{"compound": "MnCo2Sn", "space_group": "Fm-3m", "system": "Ni substituting for Co, 1 in 16", "method": "PBEsol", "substitution energy [eV]": -0.07}
{"compound": "MgAl2Se4", "space_group": "I-4", "system": "substitutional Sb impurity at the Se site, 1 out of 20", "method": "HSE06", "remark": "doubtful: it includes the strain energy of another functional's geometry", "substitution energy [eV]": 2.68}
{"compound": "Y8CSe3S4", "space_group": "R-3m", "system": "substitutional La impurity at the Y site (next to 3 S and 3 Se), 1 out of 16", "method": "PBEsol", "substitution energy [eV]": 0.04}
{"compound": "ordered Sc0.5In0.5N", "space_group": "P1", "system": "substitutional Hf impurity at the Sc site (site 3 of 3), 1 out of 6", "method": "MACE-MPA-0 (machine-learned potential)", "substitution energy [eV]": 0.02}
{"compound": "RuRhCoAl3", "space_group": "P3m1", "system": "substitutional Cd impurity at the Al site (next to 6 Al, 3 Co, 2 Rh and 3 Ru), 1 out of 18", "method": "PET-OMat-S (machine-learned potential)", "substitution energy [eV]": 2.81}
{"compound": "Ba2Al4Si3Ge", "space_group": "C222", "system": "As substituting for Si (5-fold site), 1 in 9", "method": "PBEsol", "substitution energy [eV]": -0.19}
{"compound": "Rb2NbBr2I4", "space_group": "C2/m", "system": "substitutional Cl impurity at the I site (3-fold site), 1 out of 16", "method": "r2SCAN", "substitution energy [eV]": -0.85}
{"compound": "elpasolite Cs2NaLaCl6", "space_group": "Fm-3m", "system": "substitutional Ca impurity at the Na site, 1 out of 4", "method": "r2SCAN", "substitution energy [eV]": 0.62}
{"compound": "CuIn5", "space_group": "I4/mcm", "system": "substitutional Fe impurity at the Cu site, 1 out of 4", "method": "r2SCAN", "remark": "doubtful", "substitution energy [eV]": 0.33}
{"compound": "D019 Fe3Ga", "system": "substitutional Ru impurity at the Fe site, 1 out of 18", "method": "HSE06", "remark": "doubtful: it includes the strain energy of another functional's geometry", "substitution energy [eV]": -0.55}
{"compound": "ZrTi2N4", "space_group": "Cmcm", "system": "substitutional C impurity at the N site (next to 2 Ti and 2 Zr), 1 out of 24", "method": "PBEsol", "substitution energy [eV]": 4.03}
{"compound": "Nb5Si3", "space_group": "Fmmm", "system": "substitutional Sr impurity at the Nb site (site 1 of 3), 1 out of 20", "method": "r2SCAN", "substitution energy [eV]": 5.33}
{"compound": "PtIn2", "space_group": "Fm-3m", "system": "substitutional Ta impurity at the In site, 1 out of 16", "method": "PBEsol", "substitution energy [eV]": 0.91}
{"compound": "HfPdAgIn", "space_group": "F-43m", "system": "Zn substituting for In, 1 in 8", "method": "vdW-DF", "remark": "doubtful: it includes the strain energy of another functional's geometry", "substitution energy [eV]": -0.33}
{"compound": "Rb4PtAs2", "space_group": "R-3m", "system": "P substituting for As, 1 in 8", "method": "r2SCAN+SOC", "remark": "doubtful: it includes the strain energy of another functional's geometry", "substitution energy [eV]": 0.14}
{"compound": "Ti3NbCo8", "space_group": "Cm", "system": "substitutional Ta impurity at the Ti site (next to 12 Co and 4 Ti), 1 out of 9", "method": "PBEsol", "remark": "doubtful: it relaxed to a cell whose proportions differ from the given one's by over 8%", "substitution energy [eV]": 0.25}
{"compound": "Cd3ZnS3Te", "space_group": "P1", "system": "substitutional Sb impurity at the Cd site (site 2 of 6), 1 out of 12", "method": "PET-OMat-S (machine-learned potential)", "substitution energy [eV]": 1.80}
{"compound": "Mg2Fe3Sn", "space_group": "R-3m", "system": "substitutional Cd impurity at the Mg site, 1 out of 8", "method": "MACE-MPA-0 (machine-learned potential)", "substitution energy [eV]": 0.51}
{"compound": "Cu6ZnGa", "space_group": "P-6m2", "system": "Pd substituting for Cu (site 1 of 2), 1 in 18", "method": "r2SCAN", "substitution energy [eV]": -0.69}
{"compound": "Sn2Ge2Si3", "space_group": "P1", "system": "substitutional P impurity at the Si site (site 5 of 6), 1 out of 12", "method": "PBEsol", "remark": "doubtful", "substitution energy [eV]": 0.11}
{"compound": "Zr2Cu2Zn", "space_group": "P4/mbm", "system": "Hg substituting for Zn, 1 in 6", "method": "vdW-DF3-opt2", "remark": "doubtful: it includes the strain energy of another functional's geometry", "substitution energy [eV]": -0.18}
{"compound": "Y10In3Te3", "space_group": "P-62m", "system": "substitutional S impurity at the Te site, 1 out of 6", "method": "MACE-MPA-0 (machine-learned potential)", "substitution energy [eV]": -0.14}
{"compound": "delafossite PdCoO2", "space_group": "R-3m", "system": "Si substituting for O, 1 in 14", "method": "r2SCAN", "substitution energy [eV]": 5.05}
{"compound": "ZrPd6Si4", "space_group": "P-6m2", "system": "substitutional Cd impurity at the Pd site (11-fold site), 1 out of 36", "method": "r2SCAN+SOC", "remark": "doubtful: it includes the strain energy of another functional's geometry", "substitution energy [eV]": 1.95}
{"compound": "BaNiCu2", "space_group": "R-3m", "system": "Zn substituting for Cu, 1 in 16", "method": "PET-OMat-S (machine-learned potential)", "substitution energy [eV]": -0.40}
{"compound": "Al3As2Sb", "space_group": "P1", "system": "Ge substituting for Al (site 4 of 6), 1 in 12", "method": "r2SCAN", "substitution energy [eV]": 1.61}
{"compound": "D022 TaPd3", "space_group": "I4/mmm", "system": "substitutional Ag impurity at the Ta site, 1 out of 9", "method": "HSE06", "remark": "doubtful: it includes the strain energy of another functional's geometry", "substitution energy [eV]": 1.90}
{"compound": "InGaAl2N4", "space_group": "P-42c", "system": "substitutional Ge impurity at the In site, 1 out of 4", "method": "PET-OMat-S (machine-learned potential)", "substitution energy [eV]": 0.07}
{"compound": "modified-fluorite RuO2", "system": "substitutional As impurity at the Ru site, 1 out of 8", "method": "r2SCAN+SOC", "substitution energy [eV]": 1.21}
{"compound": "ZnWN2", "space_group": "P63mc", "system": "substitutional Ta impurity at the W site, 1 out of 8", "method": "PBEsol", "substitution energy [eV]": -0.94}
{"compound": "Ca2CoC2N2", "space_group": "C2/c", "system": "Cu substituting for Co, 1 in 4", "method": "r2SCAN", "substitution energy [eV]": 1.51}
{"compound": "Ga5AlP4As2", "space_group": "Pm", "system": "substitutional N impurity at the P site (site 1 of 4), 1 out of 8", "method": "vdW-DF3-opt2", "remark": "doubtful: it includes the strain energy of another functional's geometry", "substitution energy [eV]": 1.05}